rhombohedral hafnium nitride Hf5N4 [#166], Cd at infinite dilution by DFT-r2SCAN -> heat of solution of Cd 1.60 eV, heat of solution of Cd at saturation 1.60 eV, change of volume by one atom of Cd 2.6 Å³